## VMoWSi3C6 (space group P3m1), 1 + 1 superlattice
HSE06 results
calculated band gap: 0.00 eV

## SbTeSe (space group C2/m)
B1WC results
calculated band gap: 1.04 eV

## Zr2C (space group P-3m1)
PBEsol+SOC results
calculated band gap: 0.00 eV

## W4RuRhAg2 (space group P4/mmm), 1 + 1 superlattice
SCAN results
calculated band gap: 0.00 eV